{"compound": "L10 silver antimony telluride", "method": "r2SCAN+rVV10", "volume-normalised absorption cross-section of a small spherical particle in water over 400–700 nm [μm²/μm³]": 29, "volume-normalised absorption cross-section of a small spherical particle in water over 700–1350 nm [μm²/μm³]": 2.0}
{"compound": "Hf2NTiZr", "space_group": "No. 123", "method": "DFT (r2SCAN)", "volume-normalised absorption cross-section of a small spherical particle in water over 400–700 nm [μm²/μm³]": 14, "volume-normalised absorption cross-section of a small spherical particle in water over 700–1350 nm [μm²/μm³]": 5.8}
{"compound": "Pt3SnY", "space_group": "No. 107", "method": "DFT (r2SCAN)", "volume-normalised absorption cross-section of a small spherical particle in water over 400–700 nm [μm²/μm³]": 16, "volume-normalised absorption cross-section of a small spherical particle in water over 700–1350 nm [μm²/μm³]": 5.0}
{"compound": "SrIr", "space_group": "Cmcm", "method": "DFT (r2SCAN)", "volume-normalised absorption cross-section of a small spherical particle in water over 400–700 nm [μm²/μm³]": 13, "volume-normalised absorption cross-section of a small spherical particle in water over 700–1350 nm [μm²/μm³]": 9.1}
{"compound": "Ni2SZr4", "space_group": "No. 12", "method": "DFT (r2SCAN)", "volume-normalised absorption cross-section of a small spherical particle in water over 400–700 nm [μm²/μm³]": 16, "volume-normalised absorption cross-section of a small spherical particle in water over 700–1350 nm [μm²/μm³]": 4.8}
{"compound": "CaMg14Zr", "space_group": "No. 187", "method": "DFT (r2SCAN)", "volume-normalised absorption cross-section of a small spherical particle in water over 400–700 nm [μm²/μm³]": 13, "volume-normalised absorption cross-section of a small spherical particle in water over 700–1350 nm [μm²/μm³]": 2.7}
{"compound": "Co3Ge7", "space_group": "No. 229", "method": "DFT (r2SCAN)", "volume-normalised absorption cross-section of a small spherical particle in water over 400–700 nm [μm²/μm³]": 7.8, "volume-normalised absorption cross-section of a small spherical particle in water over 700–1350 nm [μm²/μm³]": 3.0}
{"compound": "Sc2AgGa9", "space_group": "P4/mmm", "method": "DFT (r2SCAN)", "volume-normalised absorption cross-section of a small spherical particle in water over 400–700 nm [μm²/μm³]": 8.3, "volume-normalised absorption cross-section of a small spherical particle in water over 700–1350 nm [μm²/μm³]": 2.3}